Calculated properties

We ran RPA on RPBE's orbitals, for r2SCAN's lowest face on rhombohedral C3Mg2Ti5 (R-3m, no. 166) and found that its surface formation energy calculated within the random-phase approximation (RPA) is 1.48 J/m^2.